Calculated properties

Pb2Si2GeC3 (Fmm2, no. 42) by MACE-MPA-0 (machine-learned potential) (remark: doubtful: the cell and its end members may not have kept one structure) -> energy of mixing from PbSiGe2 and PbSiC2 in the P-4m2 structure 75.86 meV/atom